Simulation summary

CsLaNb2O7 in P4/mmm, tetragonal (+2% uniaxial strain along [100], other dimensions held) was studied in DFT (r2SCAN), where its effective mass of electrons equals 0.55 mₑ.